crystal, symmetry, system, method, result
Cd2SnS2Se, P3m1, lattice parameters set to Pb2SnS2Se values, PBEsol, mean nearest-neighbor separation 2.661 Å; ⟨d⟩ from the Cd site to its 6 NNs 2.958 Å
TaRu2Sb, P4/mmm, lattice parameters set to HfRu2Sb values, r²SCAN, mean nearest-neighbor separation 2.793 Å; ⟨d⟩ from the Ta site to its 14 NNs 2.976 Å
In2AlN3, P-3m1, "+2.4% biaxial strain in the (0001) plane, other dimensions held", r²SCAN, mean nearest-neighbor separation 2.240 Å; minimum distance from N to its nearest neighbors 2.165 Å; d_max from N to its first coordination shell 2.344 Å
Ti2IrSi5, C222, lattice parameters set to Ti2IrAl5 values, r²SCAN, mean nearest-neighbor separation 2.667 Å; ⟨d⟩ from the Si site to its 12 NNs 2.790 Å
ZrCu2Pb2, I4/mmm, lattice parameters set to ZrCu2Ge2 values, r²SCAN, mean nearest-neighbor separation 2.482 Å; ⟨d⟩ from the Pb site to its 5 NNs 2.390 Å
AlIn3Ge2S2, C2, on the lattice of AlIn3Si2S2, HSE06, mean nearest-neighbor separation 2.455 Å; ⟨d⟩ from the Ge site to its 4 NNs 2.543 Å
Ag2LaPtGa, I4mm, lattice parameters set to Mg2LaPtGa values, PBEsol, mean nearest-neighbor separation 2.682 Å; ⟨d⟩ from the Ag site to its 8 NNs 2.874 Å
CdZnSe2, R3m, "+2% biaxial strain in the (0001) plane, other dimensions held", r²SCAN, mean nearest-neighbor separation 2.532 Å; minimum distance from Se to its nearest neighbors 2.462 Å; d_max from Se to its first coordination shell 2.673 Å
ZrAuPb, P-6m2, lattice parameters set to ZrAuGa values, r²SCAN, mean nearest-neighbor separation 2.670 Å; ⟨d⟩ from the Pb site to its 3 NNs 2.557 Å
ordered Ga0.5Al0.5BN2, Pm, "+3% (010) biaxial strain, out-of-plane dimension fixed", r²SCAN, mean nearest-neighbor separation 1.697 Å; minimum distance from N to its nearest neighbors 1.579 Å; d_max from N to its first coordination shell 1.701 Å
Mg2C3, C2/m, "+3% (100) biaxial strain, out-of-plane dimension fixed", HSE06, mean nearest-neighbor separation 1.702 Å; minimum distance from C to its nearest neighbors 1.326 Å; d_max from C to its first coordination shell 1.326 Å
B5N3PAs, Imm2, "+4.5% (100) biaxial strain, out-of-plane dimension fixed", r²SCAN, mean nearest-neighbor separation 1.765 Å; minimum distance from As to its nearest neighbors 1.983 Å; d_max from As to its first coordination shell 2.030 Å